When an atomically thin sheet of Pt2 S3 Se3 Sn1 is calculated with PBEsol (remark: doubtful), the electron affinity is 4.49 eV.
When the (11-20) surface of InGaAlAs3 (P3m1) (4.1 Å film) is calculated with PBE, the electron affinity is 3.47 eV.
When an atomically thin sheet of orthorhombic Mo1 Te4 W1 (Pmma) (3 layers) is calculated with r2SCAN, the electron affinity is 3.85 eV.
We ran r2SCAN on B1 magnesium oxide (001) (6.3 Å film) and found that its electron affinity is 1.30 eV. In the lab, MgO (Fm-3m) shows an electron affinity of 1.2 eV.
We ran r²SCAN+D3(BJ) on rock-salt lithium iodide (110) (8.5 Å film) and found that its electron affinity is 1.79 eV. In the lab, LiI (Fm-3m) shows an electron affinity of 1.4 eV.
We ran PW91 on the (101̄0) surface plane of zincite (zinc oxide) (5.7 Å film) and found that its electron affinity is 4.53 eV. In experiments on it, the electron affinity is 4.6 eV (single crystal, (10-10) face, sputtered and annealed, extrapolated to time zero after annealing, ARUPS).
When the (001) surface of AuTeI (P21/c) (7.1 Å film) is calculated with PBE, the electron affinity is 4.44 eV.
When a Si_Sb center in a sheet of Bi1 Sb1 Te3 (under +0.8% of biaxial strain in its plane, 14.3% Si) is calculated with PBE, the electron affinity is 4.84 eV.
When tetragonal Cd2 S2 Se1 Zn1 (100) (I4̄m2) (8.1 Å film) is calculated with rev-vdW-DF2, the electron affinity is 4.31 eV.
We ran PBEsol on the (010) surface of ScCu3In2O6 (C2/m) (4.9 Å film) and found that its electron affinity is 3.87 eV.
We ran optB88-vdW on an atomically thin sheet of molybdite (molybdenum trioxide) (1 layer) and found that its electron affinity is 7.04 eV. When MoO3 (Pnma) is measured, the electron affinity is 6.4 eV.
When the (0001) surface of InCu3O2 (R-3m) (6.5 Å film) is calculated with LDA, the electron affinity is 4.09 eV.
We ran revPBE+D3(BJ) on an atomically thin sheet of trigonal bismuth telluroiodide (P3m1) (3 layers) (remark: doubtful) and found that its electron affinity is 3.61 eV.
We ran PBE+D3 on an atomically thin sheet of 1T-SnSSe (2 layers) (remark: doubtful) and found that its electron affinity is 5.53 eV.
When the (001) surface of PtSnS (P213) (6.1 Å film) is calculated with PBEsol, the electron affinity is 4.63 eV.
We ran PBEsol on zinc-blende aluminum phosphide (110) (9.7 Å film) and found that its electron affinity is 4.81 eV.
When the (100) surface of θ-Al2O3 (C2/m) (5.8 Å film) is calculated with PBEsol, the electron affinity is 2.96 eV. Experimentally, Al2O3 (phase not stated) has an electron affinity of 1 eV.
We ran r²SCAN+D3(BJ) on a sheet of HfTiSe4 (C2/m) (3 layers) and found that its electron affinity is 5.46 eV.
When orthorhombic Al2 As1 Ga1 Sb2 (010) (Imm2) (19.1 Å film) is calculated with PBEsol, the electron affinity is 4.33 eV.
We ran BLYP on rhombohedral As1 Be1 Ge1 P1 (112̄0) (R3m) (9.4 Å film) and found that its electron affinity is 4.67 eV.
We ran HSE06 on trigonal Cd2 S1 Te1 (112̄0) (P3m1) (4.3 Å film) and found that its electron affinity is 3.11 eV.
When the (100) surface of stishovite (SiO2) (P42/mnm) (4.2 Å film) is calculated with optB88-vdW, the electron affinity is 4.68 eV. In the lab, SiO2 (amorphous) shows an electron affinity of 0.9 eV (300 K, approximate).
When the (0001) surface of 4H-Ge (P63/mmc) (6.6 Å film, hydrogen-capped) is calculated with LDA, the electron affinity is 4.14 eV.
We ran r2SCAN on rhombohedral Ge1 S1 Se1 Sn1 (112̄0) (R3m) (8.0 Å film) and found that its electron affinity is 3.84 eV.
When an atomically thin sheet of Al1 B1 N2 is calculated with PBE+D3(BJ), the electron affinity is 1.96 eV.
We ran r²SCAN+D3(BJ)-ATM on tetragonal zirconium oxysulfide (100) (10.7 Å film) and found that its electron affinity is 4.29 eV.
When the (110) surface of antifluorite Na2Se (Fm-3m) (19.4 Å film) is calculated with PBEsol, the electron affinity is 2.72 eV.
When the (11-20) surface of Ba2Ag2PBi (P-6m2) (9.4 Å film) is calculated with r²SCAN+D3(BJ), the electron affinity is 2.84 eV.
When monoclinic O5 Ta1 V1 (010) (P2₁/m) (9.4 Å film) is calculated with PBE, the electron affinity is 5.24 eV.
We ran rSCAN on an atomically thin sheet of monoclinic Bi1 Sb1 Se1 Te2 (C2/m) (1 layer) and found that its electron affinity is 4.32 eV.
We ran LAK on a sheet of PtZnO2 (P4/nmm) (2 layers) and found that its electron affinity is 4.70 eV.
We ran HSEsol on trigonal As2 Cd2 Sr1 (0001) (P3̄m1) (14.7 Å film) and found that its electron affinity is 3.60 eV.